Computed values

an O vacancy near the interface of a HfO₂ and SiO₂ bilayer on Si(110), HfO₂ outermost (2.5 Å into the amorphous SiO2 from interface 1, the upper (110) face of Si against SiO2, at a site bonded to 2 Si) was studied in HISS (remark: one site in one model; one charge is only metastable; not converged with the cell's size; the same calculation in HSE06 missed its lab check), where its defect level (+2/+1) above E_V of silicon equals 1.58 eV, its defect level (+2/0) above E_V of silicon equals -0.13 eV and its defect level (+1/0) above E_V of silicon equals -1.84 eV. A Si dangling bond (backed by three Si, a centre of the Pb family) with added S near the interface of Si₄O₅N₂ on (001) silicon (0.9 Å into the Si from interface 1) was studied in HSE06 (remark: one site in one model; a metastable level; a lower structure may be missing; the passivant also bonds to other atoms; a nearby site is lower; a lower state of another sort isn't counted; this method missed its lab check), where its defect level (0/-1) above E_V of silicon equals 0.30 eV.